First-principles data

Within AM05, tetragonal Pd2 Sn2 Y1 in I4/mmm (keeping the YPd2Ge2 lattice) is found to have a density of states within about 0.2 eV of the Fermi level of 0.431 states/eV per atom.